Simulation summary

Na2CeInS4 [P2/m] was studied in r2SCAN meta-GGA, where its on-site magnetic moment m_Ce equals 0.96 μ_B.
Within r2SCAN meta-GGA, monoclinic Fe<sub>3</sub>Ni<sub>2</sub>Pt<sub>4</sub> [No. 12] is found to have an on-site magnetic moment m_Ni of 0.85 μ_B.
Ba3YbInS6 [R-3c] was studied in r²SCAN+rVV10, where its on-site magnetic moment m_Yb equals 0.75 μ_B and its on-site magnetic moment m_S equals 0.03 μ_B.
Within r²SCAN+U+rVV10, Na5CrBr8 [Cmmm] is found to have an on-site magnetic moment m_Cr of 2.94 μ_B.
Within r2SCAN meta-GGA, Fe6AlGe [P4/mmm] is found to have an on-site magnetic moment m_Al of -0.12 μ_B and an on-site magnetic moment m_Ge of -0.08 μ_B.
Within r2SCAN meta-GGA, ThPaO4 [R-3m] is found to have an on-site magnetic moment m_Pa of 0.72 μ_B.
rhombohedral K<sub>3</sub>Y<sub>3</sub>PaS<sub>8</sub> [No. 166] was studied in r²SCAN+rVV10, where its on-site magnetic moment m_Pa equals 0.90 μ_B.
tetragonal HfCo<sub>2</sub>Pd [No. 123] was studied in r2SCAN meta-GGA, where its on-site magnetic moment m_Hf equals -0.28 μ_B, its on-site magnetic moment m_Co equals 1.34 μ_B and its on-site magnetic moment m_Pd equals -0.05 μ_B.
triclinic Ni<sub>7</sub>RhPt<sub>2</sub> [No. 2] was studied in r2SCAN meta-GGA, where its on-site magnetic moment m_Rh equals 0.57 μ_B and its on-site magnetic moment m_Pt equals 0.28 μ_B.
tetragonal Ni<sub>3</sub>Pt [No. 123] was studied in r2SCAN meta-GGA, where its on-site magnetic moment m_Pt equals 0.29 μ_B.
Within r2SCAN meta-GGA, Mn2Pt9As [P4/mmm] is found to have an on-site magnetic moment m_Mn of 4.13 μ_B.
NpMoO4(OH)2 [P-1] was studied in r²SCAN+U, where its on-site magnetic moment m_Np equals 1.75 μ_B and its on-site magnetic moment m_Mo equals 0.52 μ_B.
Co3PdPt4 [Cmmm] was studied in r2SCAN meta-GGA, where its on-site magnetic moment m_Pd equals 0.33 μ_B.
triclinic Ba<sub>2</sub>UNpO<sub>6</sub> [No. 2] was studied in r²SCAN+U, where its on-site magnetic moment m_U equals 1.66 μ_B and its on-site magnetic moment m_Np equals 2.61 μ_B.
Within r2SCAN meta-GGA, tetragonal NbRu<sub>4</sub>Sn<sub>3</sub> [No. 139] is found to have an on-site magnetic moment m_Ru of 0.24 μ_B.
Within r2SCAN meta-GGA, hexagonal Hf<sub>3</sub>Zr<sub>3</sub>CrBi<sub>2</sub> [No. 189] is found to have an on-site magnetic moment m_Cr of 2.54 μ_B.